First-principles data

Crystal & Theory & Remark & Electron barrier from the first layer into the second [eV] \\
\hline
La$_{0.5}$Bi$_{0.5}$Al$_{0.5}$Sc$_{0.5}$O$_{3}$/Sr$_{0.5}$Pb$_{0.5}$Sn$_{0.5}$Ti$_{0.5}$O$_{3}$ on a (001) K$_{0.5}$Ag$_{0.5}$NbO$_{3}$ substrate & a dielectric-dependent hybrid with spin–orbit coupling & this method failed a lab check: barrier for electrons & 0.156 \\